Calculated properties

ferroelectric lithium tantalate (R3c), palladium interstitial (Pd_i) / hybrid DFT (HSE06) (remark: a lower state may be missing; less sure for a partly filled d or f shell; a charge may not be stable; the host's gap is unsure; the guest may have taken a host atom's site; this method missed its lab check) / (4+/3+) level relative to the valence band maximum: 2.29 eV / (4+/3+) level's depth below the conduction band minimum: 3.14 eV / (3+/2+) level relative to the valence band maximum: 2.32 eV / (3+/2+) level's depth below the conduction band minimum: 3.11 eV
silicon carbodiimide nitride (Aea2), phosphorus interstitial (P_i) / G₀W₀@r2SCAN + r2SCAN relaxation energies (remark: a lower state may be missing; an unsure finite-size correction; a charge may not be stable; the host's gap may be too narrow; not converged with the cell's size; not checked against measurements) / (3+/2+) level relative to the valence band maximum: 1.41 eV / (2+/+) level relative to the valence band maximum: 1.13 eV
substitutional defect (OH2)_Se in an unsupported 2H-WSe2 monolayer / dielectric-dependent range-separated hybrid r2SCAN (remark: such values missed their lab check) / (2+/+) level relative to the valence band maximum: 0.47 eV / (2+/+) level's depth below the conduction band minimum: 2.11 eV / charge-state transition energy E(+2/+1) on the absolute vacuum scale: -5.30 eV
Cu2O (Pn-3m), interstitial N / r2SCAN with HSE06 band edges (remark: a lower state may be missing; spin-orbit coupling matters here, and is left out) / (+/0) level relative to the valence band maximum: 0.95 eV / (+/0) level's depth below the conduction band minimum: 1.08 eV
a vacancy of Se in free-standing monolayer GeSe (puckered) / hybrid DFT (HSE06) (remark: a charge is only barely stable; such values missed their lab check) / (+/0) level relative to the valence band maximum: 0.15 eV / (+/0) level's depth below the conduction band minimum: 1.76 eV / charge-state transition energy E(+1/0) on the absolute vacuum scale: -4.97 eV
ordered In0.25Al0.75As (P-43m), carbon interstitial (C_i), an ordered alloy / DD-RSH-CAM (remark: a charge may not be stable; a lower state may be missing; this method missed its lab check) / (-/2-) level relative to the valence band maximum: 2.08 eV / (-/2-) level's depth below the conduction band minimum: 0.18 eV
luzonite Ga3AlAs4 (P-43m), W on Ga's site, an ordered alloy / DD-RSH-CAM (remark: spin-orbit coupling matters here, and is left out; less sure for a partly filled d or f shell) / (+/0) level relative to the valence band maximum: 1.06 eV / (+/0) level's depth below the conduction band minimum: 0.83 eV / (0/-) level relative to the valence band maximum: 1.60 eV / (0/-) level's depth below the conduction band minimum: 0.29 eV
diamond cubic silicon (Fd-3m), complex formed by substitutional carbon and substitutional bismuth (C_Si–Bi_Si), net spin 0 μB at charge +1 and 1 μB at charge 0 / HISS (remark: this method missed its lab check) / (+/0) level relative to the valence band maximum: 0.98 eV / (+/0) level's depth below the conduction band minimum: 0.44 eV
Ru on Se's site in free-standing monolayer 2H-MoSe2 / hybrid DFT (HSE06) (remark: a charge is only barely stable; such values missed their lab check) / (0/-) level relative to the valence band maximum: 1.83 eV / (0/-) level's depth below the conduction band minimum: 0.14 eV / charge-state transition energy E(0/-1) on the absolute vacuum scale: -3.89 eV
rutile tin dioxide (P42/mnm), iridium incorporated on the tin sublattice (Ir_Sn), in its lowest form at each charge / DD-r2SCAN (remark: not checked against measurements) / (+/0) level relative to the valence band maximum: 2.23 eV / rate of change with pressure of E_T − E_V for the (+1/0) level: 9 meV/GPa / pressure derivative of the (+1/0) level depth below the conduction-band minimum: 45 meV/GPa
hafnon (hafnium silicate), complex formed by a hydrogen interstitial and a silicon-on-hafnium antisite defect (H_i–Si_Hf), in its lowest form at each charge / hybrid DFT (HSE06) (remark: not checked against measurements) / (+/-) level relative to the valence band maximum: 3.93 eV / rate of change with pressure of E_T − E_V for the (+1/-1) level: 45 meV/GPa / pressure derivative of the (+1/-1) level depth below the conduction-band minimum: -20 meV/GPa
InGaZnO4 (P2/m), Li on Zn's site next to Sn on In's site, with its cations ordered, on the In site with 6 O neighbours at a mean 2.19 Å, net spin 1 μB at charge +1 and 0 μB at charge 0, in a metastable form at charge +1 / HISS (remark: the pair isn't bound at some charges; this method missed its lab check) / (+/0) level relative to the valence band maximum: 0.74 eV / (+/0) level's depth below the conduction band minimum: 3.30 eV
amorphous Zr2Al2O7 with one added Zn atom, mean over cells' lowest sites / PBEsol on r2SCAN geometries (remark: not checked against measurements; a learned potential made the glass; charge or spin leaves the guest in some cells) / (2+/0) level relative to the valence band maximum: 2.81 eV
α-alumina (R-3c), complex formed by zirconium incorporated on the aluminum sublattice and germanium incorporated on the aluminum sublattice (Zr_Al–Ge_Al), in its lowest form at each charge / DD-r2SCAN (remark: not checked against measurements) / (0/-) level relative to the valence band maximum: 8.02 eV / rate of change with pressure of E_T − E_V for the (0/-1) level: 23 meV/GPa / pressure derivative of the (0/-1) level depth below the conduction-band minimum: 27 meV/GPa
ordered AlSb0.75As0.25 (P-43m), niobium incorporated on the aluminum sublattice (Nb_Al), an ordered alloy / DD-RSH-CAM (remark: spin-orbit coupling matters here, and is left out; less sure for a partly filled d or f shell) / (+/0) level relative to the valence band maximum: 0.15 eV / (+/0) level's depth below the conduction band minimum: 1.33 eV
ordered Mg0.25Zn0.75Se (P-43m), tungsten incorporated on the zinc sublattice (W_Zn), an ordered alloy / DD-RSH-CAM (remark: spin-orbit coupling matters here, and is left out; less sure for a partly filled d or f shell) / (2+/+) level relative to the valence band maximum: 1.50 eV / (2+/+) level's depth below the conduction band minimum: 1.87 eV / (+/0) level relative to the valence band maximum: 2.21 eV / (+/0) level's depth below the conduction band minimum: 1.16 eV / (0/-) level relative to the valence band maximum: 3.18 eV / (0/-) level's depth below the conduction band minimum: 0.20 eV
wurtzite BeO (P63mc), B on Be's site, net spin 0 μB at charge -3 and 1 μB at charge -4, in a metastable form at charge -4 / DD-r2SCAN (remark: the same atoms are lower as another defect; an unsure charge correction) / (3-/4-) level relative to the valence band maximum: 10.39 eV / (3-/4-) level's depth below the conduction band minimum: 1.32 eV
an extra Ni atom in amorphous Zn2SiO4, mean over cells' lowest sites / DD-PBE0 on r2SCAN geometries (remark: not checked against measurements; a learned potential made the glass) / (3+/2+) level relative to the valence band maximum: 0.91 eV / (2+/+) level relative to the valence band maximum: 4.28 eV / (+/-) level relative to the valence band maximum: 4.52 eV
3C-silicon carbide (F-43m), complex formed by a silicon vacancy defect and nitrogen incorporated on the carbon sublattice (Vac_Si–N_C), in its lowest form at each charge / DFT (r2SCAN) (remark: the spin is unsure; one charge would lose its carrier to a band; not checked against measurements) / (+/0) level relative to the valence band maximum: -0.11 eV / rate of change with pressure of E_T − E_V for the (+1/0) level: 0 meV/GPa / pressure derivative of the (+1/0) level depth below the conduction-band minimum: -3 meV/GPa
wurtzite GaN (P63mc), Mn on Ga's site next to a vacancy of Ga, in its lowest form at each charge / DFT (r2SCAN) (remark: the spin is unsure; not checked against measurements) / (+/0) level relative to the valence band maximum: 0.91 eV / rate of change with pressure of E_T − E_V for the (+1/0) level: 5 meV/GPa / pressure derivative of the (+1/0) level depth below the conduction-band minimum: 31 meV/GPa
zinc-blende InP (F-43m), Bi on In's site, net spin 0 μB at charge +2 and 1 μB at charge +1 / hybrid DFT (HSE06) / (2+/+) level relative to the valence band maximum: 0.29 eV / (2+/+) level's depth below the conduction band minimum: 1.06 eV
ordered Ga0.125Al0.875N (Cm), phosphorus incorporated on the gallium sublattice (P_Ga), an ordered alloy / r2SCAN with HSE06 band edges (remark: the host's gap may be too narrow) / (0/2-) level relative to the valence band maximum: 4.73 eV / (0/2-) level's depth below the conduction band minimum: 0.50 eV
wurtzite aluminum nitride, complex formed by an aluminum vacancy defect and carbon incorporated on the nitrogen sublattice (Vac_Al–C_N), net spin 0 μB at charge +2 and 1 μB at charge +1 / hybrid DFT (HSE06) (remark: it has rearranged away from the named sites; the same atoms are lower as another defect; one charge is never the lowest (negative U); an unsure charge correction) / (2+/+) level relative to the valence band maximum: 2.79 eV / (2+/+) level's depth below the conduction band minimum: 2.80 eV
ordered ZnSe0.25S0.75 (P-43m), ruthenium interstitial (Ru_i), an ordered alloy / G₀W₀@r2SCAN + r2SCAN relaxation energies (remark: a lower state may be missing; less sure for a partly filled d or f shell; the host's gap may be too narrow; not converged with the cell's size; not checked against measurements) / (2+/+) level relative to the valence band maximum: 1.54 eV
MgO (Fm-3m), Ga on Mg's site next to a vacancy of O, in its lowest form at each charge / DFT (r2SCAN) (remark: not checked against measurements) / (0/-) level relative to the valence band maximum: 5.16 eV / rate of change with pressure of E_T − E_V for the (0/-1) level: 44 meV/GPa / pressure derivative of the (0/-1) level depth below the conduction-band minimum: 17 meV/GPa
interstitial Co atom in a-SiOₓ (x = 1.75), mean over cells' lowest sites / HSE06 on r2SCAN geometries (remark: not checked against measurements; the glass is a bond-switching model; charge or spin leaves the guest in some cells; inside a band) / (3+/2+) level relative to the valence band maximum: -0.69 eV
monoclinic hafnium oxide (P21/c), complex formed by nitrogen incorporated on the oxygen sublattice and indium incorporated on the hafnium sublattice (N_O–In_Hf), in its lowest form at each charge / DFT (r2SCAN) (remark: not checked against measurements) / (3+/+) level relative to the valence band maximum: 0.76 eV / rate of change with pressure of E_T − E_V for the (+3/+1) level: -14 meV/GPa / pressure derivative of the (+3/+1) level depth below the conduction-band minimum: 20 meV/GPa
wurtzite zinc oxide (P63mc), complex formed by a zinc vacancy defect and indium incorporated on the zinc sublattice (Vac_Zn–In_Zn), in its lowest form at each charge / DD-r2SCAN (remark: not checked against measurements) / (+/0) level relative to the valence band maximum: 0.95 eV / rate of change with pressure of E_T − E_V for the (+1/0) level: -24 meV/GPa / pressure derivative of the (+1/0) level depth below the conduction-band minimum: 40 meV/GPa
Zn on Hf's site in free-standing monolayer 1T-HfS2 / rev-vdW-DF2 (remark: such values missed their lab check) / (2+/0) level relative to the valence band maximum: -0.18 eV / (2+/0) level's depth below the conduction band minimum: 1.40 eV / charge-state transition energy E(+2/0) on the absolute vacuum scale: -6.70 eV / (0/2-) level relative to the valence band maximum: 0.60 eV / (0/2-) level's depth below the conduction band minimum: 0.63 eV / charge-state transition energy E(0/-2) on the absolute vacuum scale: -5.92 eV
zinc-blende gallium arsenide, molybdenum incorporated on the gallium sublattice (Mo_Ga), net spin 2 μB at charge +1 and 1 μB at charge 0 / DD-r2SCAN (remark: the spin is unsure) / (+/0) level relative to the valence band maximum: 0.88 eV / (+/0) level's depth below the conduction band minimum: 0.47 eV
m-zirconia, palladium incorporated on the zirconium sublattice (Pd_Zr), net spin 1 μB at charge +1 and 0 μB at charge 0 / hybrid DFT (HSE06) (remark: the same atoms are lower as another defect; the host itself traps this carrier about as well) / (+/0) level relative to the valence band maximum: 0.65 eV / (+/0) level's depth below the conduction band minimum: 4.64 eV
B3 aluminum antimonide, aluminum-site bismuth / hybrid DFT (HSE06) (remark: spin-orbit coupling matters here, and is left out) / (+/0) level relative to the valence band maximum: 0.67 eV / (+/0) level's depth below the conduction band minimum: 1.08 eV